* a-InGaZnO4 model prepared by cooling at 270 K/ps, O atom (bonded to 2 Ga and 2 Zn at 1.94 to 2.08 Å), defect-free, melt-quenched sample 7: r²SCAN (remark: such values missed their lab check; a learned potential made the glass) quadrupole coupling C_Q of ¹⁷O 2.78 MHz, field-gradient asymmetry η 0.44
* amorphous InGaO_x (In/Ga = 3/1), O atom (bonded to 4 In; 3.00 Å from the defect) at an O vacancy holding one H (charge +1; as H on metal; the missing O was bonded to 3 In and 1 Ga; nearest metals In at 2.1 Å, In at 2.4 Å, In at 2.5 Å, Ga at 3.2 Å and Ga at 3.4 Å): r²SCAN (remark: such values missed their lab check; a learned potential made the glass; includes a lasting rearrangement of the glass) quadrupole coupling C_Q of ¹⁷O -2.88 MHz, field-gradient asymmetry η 0.43